With r²SCAN, we obtain for the (110) surface of Ca2NiCuSn4 (space group Amm2) (7.8 Å film) a workfunction of 3.91 eV.
With vdW-DF-cx, we obtain for a (100)-oriented surface of RhLaBa₂ (space group No. 129) (slab thickness = 8.2 Å) a workfunction of 0.93 eV.
Calculations on neutral Ge_Se (site 1 of 3) in SnGe₇Se₃Te₅ (space group No. 6) (32-atom cell, μ_i = μ_i(pure element)) with SevenNet-l3i5 (machine-learned potential) yield an E_form of 1.24 eV.
Calculations on a (100)-oriented surface of In₂AgNaTe₄ (space group No. 121) (slab thickness = 16.0 Å) with PBEsol+D3(BJ) yield a computed minimum vertical band gap of 0.334 eV.
Calculations on a (100)-oriented surface of SrSeO₃ (space group No. 62) (slab thickness = 18.7 Å) with HSE06 yield a surface formation energy of 0.25 J/m².
With PBEsol, we obtain for a thin (112̄0)-oriented layer of YMg₂As₂ (ca. 11 Å thick, in the ordered crystal's own setting, outermost Mg sites occupied by Cd) an average nearest-neighbor distance of 2.682 angstrom, an out-of-plane distance between the outermost atoms of 9.209 angstrom and a nearest-neighbour distance from a substitution site to the rest of the slab of 2.799 angstrom.
Calculations on a thin (010)-oriented layer of NiRuMo (ca. 8 Å thick, in the ordered crystal's own setting, outermost Ni sites occupied by Co) with HSE06 (remark: doubtful) yield a workfunction of 4.55 eV.
With r²SCAN, we obtain for AlZr₃Se (space group No. 63) an elastic Debye temperature θ_D of 367.7 K.
With optPBE-vdW, we obtain for neutral In_Au in InCu₂Au (space group No. 119) (supercell of 36 atoms) a density of electronic states g(E) within roughly 0.4 eV on either side of the Fermi level of 0.260 states/eV per atom.
Calculations on Au_Mg (site 4 of 5) in ordered Mg₃In₀.₇₅Ga₀.₂₅ (space group No. 123) (1 out of 48) with r²SCAN yield a unit-cell edge length a of 4.388 angstrom, a length of lattice vector c of 17.88 angstrom, an average distance from the dopant site to its 12 nearest neighbors of 3.065 angstrom and a relative change in volume per atom of -0.775 %.
Calculations on a (100)-oriented surface of In₂Co (space group No. 70) (slab thickness = 7.7 Å) with PBEsol (remark: doubtful) yield a spin polarization P close to the Fermi level of -35.06 %.
With PBEsol, we obtain for La3Al2Ga2 (space group Immm) an incompressibility of 53 GPa.
Calculations on Cr_Cu in cuprite Cu₂O (1 out of 16) with HSE06 yield a computed largest gap near E_F of 0.985 eV, a computed occupied-unoccupied gap of 0.985 eV, a total spin magnetic moment of the cell of 5 μB and a largest single-site spin moment (m_max) of 3.956 μB. In the lab, undoped Cu2O (Pn-3m) shows a band gap of 2.02 eV.
Calculations on neutral v_Y (next to 3 S and 3 Se) in Y₈CSe₃S₄ (space group No. 166) (32-atom cell, μ_i = μ_i(pure element)) with MACE-MPA-0 (machine-learned potential) yield an E_form of 1.15 eV.
With MACE-MPA-0 (machine-learned potential), we obtain for CdZnAg₄Si₂S₄Se₄ (space group No. 1) a ΔE_f of -0.41 eV atom⁻¹.
With HSEsol, we obtain for a (010)-oriented surface of LaPTe (space group No. 62) (slab thickness = 4.0 Å) a computed bandgap of 1.18 eV.
With HSE06, we obtain for a neutral As vacancy in Pd2AsSe (space group P21/c) (32-atom cell, from the pure elements) (remark: doubtful: it includes the strain energy of another functional's geometry) an E_form of 0.65 eV.
With HSE06, we obtain for zinc-blende MnTe a computed bandgap of 1.68 eV. In experiments on MnTe (zincblende, F-43m), the band gap is 3.2 eV (film, s-p bandgap, MBE epilayer, optical reflectance).
Calculations on a neutral Se vacancy (2-fold site) in GaSeS (space group P1) (36-atom cell, from the pure elements) with r²SCAN yield an E_form of 0.75 eV.
Calculations on a (100) film of BaPt2Ga2 (about 9 Å thick, with Sn for the outermost Ga) with r²SCAN yield a density of electronic states g(E) within roughly 0.2 eV on either side of the Fermi level of 0.563 states/eV per atom.
With PET-MAD-S 1.6 (machine-learned potential), we obtain for a (101̄0)-oriented surface of AlLa₆Te₂ (space group No. 189) (slab thickness = 14.9 Å) a surface formation energy of 0.54 J/m².
Calculations on a (110)-oriented surface of Al₂CuIrRu₂ (space group No. 123) (slab thickness = 8.4 Å) with BEEF-vdW yield a density of electronic states g(E) within roughly 0.2 eV on either side of the Fermi level of 1.023 states/eV per atom.
Calculations on neutral v_Au (next to 4 In and 4 Sn) in Sn₂In₄Au₃ (space group No. 119) (45-atom cell, μ_i = μ_i(pure element)) with PET-MAD-S 1.6 (machine-learned potential) yield an E_form of 0.91 eV.
Calculations on neutral v_Si in NiSiP₂ (space group No. 115) (32-atom cell, μ_i = μ_i(pure element)) with PET-OMat-S (machine-learned potential) yield an E_form of 2.55 eV.